Calculated properties

Within r²SCAN, tetragonal Al4InSr2Zn3 [P-4m2] is found to have a product of resistivity and electron mean free path along the least favourable axis of 21.3 ×10⁻¹⁶ Ω m². SrYSi3 [Cmcm] was studied in r²SCAN, where its product of resistivity and electron mean free path along the least favourable axis equals 40.1 ×10⁻¹⁶ Ω m². Within r²SCAN+rVV10, Ba2SrBi2 [P4/mbm] is found to have a product of resistivity and electron mean free path along the least favourable axis of 876 ×10⁻¹⁶ Ω m². Within r²SCAN, Sr3Au4Sn4 [Immm] is found to have a product of resistivity and electron mean free path along the least favourable axis of 57.9 ×10⁻¹⁶ Ω m². trigonal CGa6V10 [P-31m] was studied in r²SCAN, where its product of resistivity and electron mean free path along the least favourable axis equals 31.1 ×10⁻¹⁶ Ω m² and its transport spin polarisation equals -10 %. Within r²SCAN, Ag4Au2In [C2/m] is found to have a product of resistivity and electron mean free path along the least favourable axis of 18.4 ×10⁻¹⁶ Ω m². Within r²SCAN, rhombohedral Fe8Hf3Mn [R3m] is found to have a product of resistivity and electron mean free path along the least favourable axis of 27.7 ×10⁻¹⁶ Ω m² and a transport spin polarisation of 31 %. Within r²SCAN, Ta3CrB8 [P6/mmm] is found to have a product of resistivity and electron mean free path along the least favourable axis of 19.7 ×10⁻¹⁶ Ω m². YAg2SnS4 [P2/m] was studied in r²SCAN, where its product of resistivity and electron mean free path along the least favourable axis equals 54.6 ×10⁻¹⁶ Ω m². monoclinic MgP6Sc5 [C2/m] was studied in r²SCAN, where its product of resistivity and electron mean free path along the least favourable axis equals 33.2 ×10⁻¹⁶ Ω m². monoclinic Al5Pd13 [C2/m] was studied in r²SCAN, where its product of resistivity and electron mean free path along the least favourable axis equals 25.3 ×10⁻¹⁶ Ω m². monoclinic Au2Pd3Pt3 [C2/m] was studied in r²SCAN, where its product of resistivity and electron mean free path along the least favourable axis equals 9.72 ×10⁻¹⁶ Ω m² and its transport spin polarisation equals 4 %. rhombohedral BaNi [R-3m] was studied in r²SCAN+rVV10, where its product of resistivity and electron mean free path along the least favourable axis equals 64.7 ×10⁻¹⁶ Ω m². monoclinic Ag2AlMg2 [C2/c] was studied in r²SCAN, where its product of resistivity and electron mean free path along the least favourable axis equals 15.6 ×10⁻¹⁶ Ω m². tetragonal CuRh5Sc4 [P4/mmm] was studied in r²SCAN, where its product of resistivity and electron mean free path along the least favourable axis equals 18.1 ×10⁻¹⁶ Ω m². Within r²SCAN, monoclinic N6Sc3Ti2Zr [C2/m] is found to have a product of resistivity and electron mean free path along the least favourable axis of 11.2 ×10⁻¹⁶ Ω m².